Simulation summary

Si(001)-(2×1):H, neutral C atom on Si's site, 2.36 nm² supercell by RPBE//r2SCAN+rVV10 (remark: r2SCAN+rVV10 missed its lab check) -> segregation energy from the ninth atomic layer to the sixth atomic layer (negative if favourable) -0.03 eV
H-covered Si(001)-2×1, strained by −3.0% in its plane, neutral P atom on Si's site, 2.22 nm² cell by rev-vdW-DF2//r2SCAN+rVV10 (remark: r2SCAN+rVV10 missed its lab check) -> segregation energy from the ninth atomic layer to the sixth atomic layer (negative if favourable) 0.01 eV, segregation energy from the ninth atomic layer to the top atomic layer, with that site's H gone to the gas as ½ H2 (negative if favourable) -0.54 eV
H-terminated Si(001)-(2×1) under −3.0% biaxial strain, neutral Sn atom on Si's site, cell area 2.22 nm² by r2SCAN+rVV10 (remark: this method missed its lab check) -> segregation energy from the ninth atomic layer to the sixth atomic layer (negative if favourable) -0.01 eV
H-terminated Si(001)-(2×1) under −1.5% in-plane strain, neutral As atom on Si's site, 2.29 nm² supercell by rev-vdW-DF2//r2SCAN+rVV10 (remark: r2SCAN+rVV10 missed its lab check) -> segregation energy from the ninth atomic layer to the sixth atomic layer (negative if favourable) 0.01 eV, segregation energy from the ninth atomic layer to the top atomic layer, with that site's H gone to the gas as ½ H2 (negative if favourable) -0.87 eV
biaxially strained (−1.5%) clean Si(001)-(2×1), neutral Ge atom on Si's site, 2.29 nm² supercell by RPBE//r2SCAN+rVV10 (remark: r2SCAN+rVV10 missed its lab check) -> segregation energy from the ninth atomic layer to the sixth atomic layer (negative if favourable) 0.00 eV
clean Ge(001)-2x1, neutral Sb atom on Ge's site, 1.28 nm² supercell by RPBE//r2SCAN+rVV10 (remark: r2SCAN+rVV10 missed its lab check) -> segregation energy from the ninth atomic layer to the sixth atomic layer (negative if favourable) -0.15 eV